DFT results

Crystal; Symmetry; System; Method; Remark; Result
InGa2AsSb2 (100); #119; slab thickness = 8.3 Å; PBEsol; -; density of states within about 0.2 eV of the Fermi energy 0.455 states/eV per atom
InNbTiC (11-20); #187; slab thickness = 4.7 Å; PBE; doubtful; density of states within about 0.2 eV of the Fermi energy 0.563 states/eV per atom
Ta; #229; -; PBE; -; "density of states within about 0.2 eV of the Fermi energy 1.352 states/eV per atom; average band velocity magnitude at EF 5.868 10⁵ m/s"
B1 NbC (001); -; slab thickness = 4.5 Å; PBE; -; density of states within about 0.2 eV of the Fermi energy 0.379 states/eV per atom
VHfO4 (100); #113; slab thickness = 4.7 Å; PBEsol; -; "density of states within about 0.2 eV of the Fermi energy 0.474 states/eV per atom; maximum atom-resolved spin moment 0.694 μ_B"
Mo2HfSi6 (001); #21; slab thickness = 6.5 Å; r²SCAN; -; density of states within about 0.2 eV of the Fermi energy 0.489 states/eV per atom
delafossite CoPtO2 (11-20); -; slab thickness = 5.6 Å; r²SCAN; -; density of states within about 0.2 eV of the Fermi energy 0.418 states/eV per atom
Au (111); -; slab thickness = 11.8 Å; WC; -; density of states within about 0.2 eV of the Fermi energy 0.308 states/eV per atom
TiGeSi (001); #15; slab thickness = 6.5 Å; PBE; -; density of states within about 0.2 eV of the Fermi energy 0.978 states/eV per atom
L10 AuPd (110); #123; slab thickness = 8.0 Å; PBE+SOC; doubtful; density of states within about 0.2 eV of the Fermi energy 0.953 states/eV per atom
AlRu2Nb (110); #225; slab thickness = 6.6 Å; PBEsol; -; density of states within about 0.2 eV of the Fermi energy 0.814 states/eV per atom
L10-ordered GaMn; -; -; PBEsol; -; "density of states within about 0.2 eV of the Fermi energy 0.483 states/eV per atom; average band velocity magnitude at EF 5.041 10⁵ m/s; spin polarization P close to the Fermi level -28.65 %; maximum atom-resolved spin moment 2.528 μ_B"
CrB-type VB; #63; -; r²SCAN; -; "density of states within about 0.2 eV of the Fermi energy 0.289 states/eV per atom; average band velocity magnitude at EF 4.028 10⁵ m/s"
AlCoRuNb; #99; -; PBE; -; "density of states within about 0.2 eV of the Fermi energy 0.717 states/eV per atom; average band velocity magnitude at EF 2.931 10⁵ m/s"
Zr2Hf2C3N (11-20); #166; slab thickness = 8.2 Å; PBEsol; -; density of states within about 0.2 eV of the Fermi energy 0.277 states/eV per atom
Sn (001); #225; slab thickness = 9.5 Å; PBEsol; -; density of states within about 0.2 eV of the Fermi energy 0.505 states/eV per atom